Calculated properties

Task: estimate the DFT (PBE) result for monoclinic In₄NPAs₂ (Pm) (+2.4% strain along [010], no Poisson relaxation).
Answer: mean nearest-neighbour (NN) spacing 2.432 Å, minimum first-shell distance around In 2.214 Å and longest In bond length in the first coordination shell 2.659 Å

Task: estimate the DFT (PBE) result for rhombohedral Ga₃Al₂P₂Sb₃ (R3m) (same cell size and shape as Ga₃Al₂As₂Sb₃).
Answer: mean nearest-neighbour (NN) spacing 2.551 Å and ⟨d⟩ from the P site to its 4 NNs 2.522 Å

Task: estimate the DFT (PBEsol) result for cubic magnesium orthosilicate (Fd3̄m) (+2% strain along [001], no Poisson relaxation).
Answer: mean nearest-neighbour (NN) spacing 1.791 Å, minimum first-shell distance around O 1.680 Å and longest O bond length in the first coordination shell 1.680 Å

Q: What does PBE+D3(BJ) give for ZrCl4 (P2/c) (remark: doubtful)?
A: The mean nearest-neighbour (NN) spacing is 2.392 Å.

Q: What does DFT (PBEsol) give for monoclinic Pb₂TeSeO₆ (Pm) (-3% strain along [010], no Poisson relaxation)?
A: The mean nearest-neighbour (NN) spacing is 1.942 Å, the minimum first-shell distance around O is 1.705 Å and the longest O bond length in the first coordination shell is 1.903 Å.

Task: estimate the DFT (PBE) result for rhombohedral Ge₃Si₃N₈ (R3) ((101̄0)-plane biaxial strain: +2.4%, cell clamped out of plane).
Answer: mean nearest-neighbour (NN) spacing 1.797 Å, minimum first-shell distance around Ge 1.840 Å and longest Ge bond length in the first coordination shell 1.916 Å

Q: What does DFT (PBEsol) give for monoclinic YScN₂ (C2/m) (+1.6% strain along [100], no Poisson relaxation)?
A: The mean nearest-neighbour (NN) spacing is 2.293 Å, the minimum first-shell distance around Y is 2.323 Å and the longest Y bond length in the first coordination shell is 2.431 Å.

Q: What does DFT (PBE) give for an ultrathin sheet of Mg₃SnO₄?
A: The mean nearest-neighbour (NN) spacing is 2.044 Å, the vertical height h between the lowest and highest atoms is 4.368 Å, the lattice constant a is 3.739 Å, the lattice parameter b is 4.128 Å and the ⟨d⟩ from the Mg site to its 5 NNs is 2.103 Å.

Task: estimate the DFT (PBEsol) result for RbCl (Pm-3m) (+1% biaxial strain in the (110) plane, other dimensions held).
Answer: mean nearest-neighbour (NN) spacing 3.378 Å, minimum first-shell distance around Rb 3.378 Å and longest Rb bond length in the first coordination shell 3.400 Å

Q: What does PBE+D3(BJ) give for orthorhombic W₂MoVS₈ (Pmm2) (+2% strain along [001], no Poisson relaxation)?
A: The mean nearest-neighbour (NN) spacing is 2.383 Å, the minimum first-shell distance around Mo is 2.392 Å and the longest Mo bond length in the first coordination shell is 2.401 Å.

Task: estimate the DFT (PBE) result for tetragonal Ni₈PI (P4̄) (same cell size and shape as Pd₈PI).
Answer: mean nearest-neighbour (NN) spacing 2.320 Å and average distance from the Ni site to its first coordination shell 2.276 Å

Q: What does DFT (PBEsol) give for an ultrathin sheet of MgGeBr₅Cl?
A: The mean nearest-neighbour (NN) spacing is 2.453 Å, the vertical height h between the lowest and highest atoms is 2.985 Å, the lattice constant a is 6.420 Å, the lattice parameter b is 6.446 Å and the ⟨d⟩ from the Mg site to its 6 NNs is 2.620 Å.